Simulation summary

a-InZnO (In:Zn = 5:1), In atom (bonded to 6 O; to 5 O without the defect; 3.30 Å from the defect) at an O vacancy holding one H (charge +1; as H on metal; the missing O was bonded to 3 In and 1 Zn; nearest metals In at 2.0 Å, Zn at 2.5 Å, In at 2.6 Å, In at 2.8 Å and In at 3.0 Å) | LAK on r2SCAN geometries (remark: such values missed their lab check, which had only other elements; a learned potential made the glass; the sign means little, as η is near 1) | ¹¹⁵In quadrupolar coupling constant C_Q 229 MHz
wurtzite GaN with Sc on 33.3% of the cation sites, (0001) film at -2% biaxial strain, one quasi-random Ga32Sc16N48 cell | r2SCAN+rVV10 | average AIM (Bader) charge of Ga 1.65 e | average AIM (Bader) charge of Sc 1.88 e | average AIM (Bader) charge of N -1.73 e